{"compound": "Bi2O5V", "space_group": "Ama2", "method": "r2SCAN+U", "energy of the lowest non-altermagnetic order relative to the lowest altermagnetic order [meV per magnetic atom]": -33.9}